DFT results

We ran derived from HSE06 and from r2SCAN's bands fitted to HSE06's (with spin-orbit coupling) on rhombohedral Li4CaSeS2 in R-3m (temperature: 300, bands: hse06, carriers: holes, doping: 19) and found that its calculated band gap in the presence of spin-orbit coupling is 3.80 eV. When tetragonal PbTiO3 in P4mm (temperature: 300, bands: hse06, carriers: holes, doping: 19) is calculated with derived from HSE06 and from r2SCAN's bands fitted to HSE06's (with spin-orbit coupling), the calculated band gap in the presence of spin-orbit coupling is 3.19 eV. When triclinic CsBi2Br7 in P-1 is calculated with derived from HSE06 and from r2SCAN's bands fitted to HSE06's (with spin-orbit coupling), the calculated band gap in the presence of spin-orbit coupling is 2.82 eV. When I-AuBr (temperature: 300, carriers: electrons, doping: 19) is calculated with derived from HSE06 and from r2SCAN's bands with HSE06's correction to the gap (with spin-orbit coupling), the calculated band gap in the presence of spin-orbit coupling is 2.29 eV.